Computed values

The Be_Ta defect in anosovite-type tritantalum pentanitride (8f Wyckoff site, 6 N neighbours, mean distance 2.09 Å) was studied in DD-RSH-CAM (remark: this charge state isn't settled), where its d_min(Be–N), q = +1 equals 1.74 Å, its Be dopant offset from the lattice site at q = +1 equals 0.61 Å, its d_min(Be–N), q = -3 equals 1.64 Å and its Be dopant offset from the lattice site at q = -3 equals 0.81 Å.